Computed values

Formula, Symmetry, Method, Result, lab value
FeRhO3, P63/mmc, PBE0, largest atomic magnetic moment 3.77 μ_B; saturation magnetisation μ_0M_s 0.00 T; magnetic energy difference ΔE = E_other − EFM (lowest-energy other order) -266 meV per magnetic atom, -
Mn1 Ni1 O3, "Pnnm, no. 58", r²SCAN+U, largest atomic magnetic moment 2.69 μ_B; saturation magnetisation μ_0M_s 0.00 T; magnetic energy difference ΔE = E_other − EFM (lowest-energy other order) -51 meV per magnetic atom, "Mn1 Ni1 O3 (R-3): ordered moment 2.2 μB (for Mn, neutron diffraction); Mn1 Ni1 O3 (ilmenite, R-3): saturation magnetisation 0.126 T (298 K)"
Ca3 Co3 Fe2 O12, "Ia3̄d, no. 230", r²SCAN+U, largest atomic magnetic moment 3.83 μ_B; saturation magnetisation μ_0M_s 0.25 T, -
Be1 Mn3, "Pm3̄n, no. 223", r²SCAN, largest atomic magnetic moment 2.97 μ_B; saturation magnetisation μ_0M_s 0.00 T; magnitude of the spin polarisation P at the Fermi energy 0.00 %; magnetic energy difference ΔE = E_other − EFM (lowest-energy other order) -184 meV per magnetic atom, -